Simulation summary

With r2SCAN on r2SCAN+rVV10 cells, we obtain for amorphous HfAl2O5 (remark: a learned potential made the glass) a calculated HOMO–LUMO gap including tail states of 4.77 eV.